Simulation summary

CaGa2As2 [#194] by r2SCAN → Pugh ratio (K/G) 1.37, speed of longitudinal sound waves 5.07 km/s, vt 3.08 km/s, mean sound velocity vm 3.41 km/s, Debye temperature 357 K, minimum lattice thermal conductivity κ_min 0.78 W m⁻¹ K⁻¹
La2CoNi3Si4 [P-4m2] by r2SCAN (remark: metallic, and in good metals electrons carry most of the heat) → Pugh ratio (K/G) 1.68, speed of longitudinal sound waves 5.87 km/s, vt 3.38 km/s, mean sound velocity vm 3.76 km/s, Debye temperature 441 K, minimum lattice thermal conductivity κ_min 1.1 W m⁻¹ K⁻¹
Ba2Sn3Bi2 [#12] by r²SCAN+rVV10 (remark: metallic, and in good metals electrons carry most of the heat) → Pugh ratio (K/G) 4.74, speed of longitudinal sound waves 2.47 km/s, vt 1.00 km/s, mean sound velocity vm 1.13 km/s, Debye temperature 104 K, minimum lattice thermal conductivity κ_min 0.23 W m⁻¹ K⁻¹
MgNiAl [Imma] by r2SCAN (remark: metallic, and in good metals electrons carry most of the heat) → Pugh ratio (K/G) 1.46, speed of longitudinal sound waves 7.05 km/s, vt 4.22 km/s, mean sound velocity vm 4.67 km/s, Debye temperature 569 K, minimum lattice thermal conductivity κ_min 1.4 W m⁻¹ K⁻¹
BiO2 [#52] by r2SCAN → Pugh ratio (K/G) 2.58, speed of longitudinal sound waves 3.86 km/s, vt 1.95 km/s, mean sound velocity vm 2.19 km/s, Debye temperature 264 K, minimum lattice thermal conductivity κ_min 0.71 W m⁻¹ K⁻¹
ordered CdTe0.5S0.5 [#156] by r²SCAN+rVV10 → Pugh ratio (K/G) 3.59, speed of longitudinal sound waves 3.56 km/s, vt 1.60 km/s, mean sound velocity vm 1.81 km/s, Debye temperature 174 K, minimum lattice thermal conductivity κ_min 0.39 W m⁻¹ K⁻¹
YPt4 [#74] by r2SCAN (remark: metallic, and in good metals electrons carry most of the heat) → Pugh ratio (K/G) 3.57, speed of longitudinal sound waves 3.94 km/s, vt 1.78 km/s, mean sound velocity vm 2.01 km/s, Debye temperature 232 K, minimum lattice thermal conductivity κ_min 0.63 W m⁻¹ K⁻¹
ScHfCo [#12] by r2SCAN (remark: metallic, and in good metals electrons carry most of the heat) → Pugh ratio (K/G) 2.27, speed of longitudinal sound waves 4.25 km/s, vt 2.24 km/s, mean sound velocity vm 2.51 km/s, Debye temperature 281 K, minimum lattice thermal conductivity κ_min 0.69 W m⁻¹ K⁻¹
ScNi4Cu [#216] by r2SCAN (remark: metallic, and in good metals electrons carry most of the heat) → Pugh ratio (K/G) 1.94, speed of longitudinal sound waves 5.87 km/s, vt 3.25 km/s, mean sound velocity vm 3.62 km/s, Debye temperature 467 K, minimum lattice thermal conductivity κ_min 1.3 W m⁻¹ K⁻¹
CrN2 [#194] by r2SCAN → Pugh ratio (K/G) 1.38, speed of longitudinal sound waves 10.9 km/s, vt 6.63 km/s, mean sound velocity vm 7.32 km/s, Debye temperature 1100 K, minimum lattice thermal conductivity κ_min 3.4 W m⁻¹ K⁻¹
Sc4Pt5In [#123] by r2SCAN (remark: metallic, and in good metals electrons carry most of the heat) → Pugh ratio (K/G) 3.52, speed of longitudinal sound waves 4.15 km/s, vt 1.88 km/s, mean sound velocity vm 2.12 km/s, Debye temperature 243 K, minimum lattice thermal conductivity κ_min 0.65 W m⁻¹ K⁻¹
RbSbB2O6 [#9] by r2SCAN → Pugh ratio (K/G) 1.79, speed of longitudinal sound waves 5.31 km/s, vt 3.00 km/s, mean sound velocity vm 3.34 km/s, Debye temperature 425 K, minimum lattice thermal conductivity κ_min 1.1 W m⁻¹ K⁻¹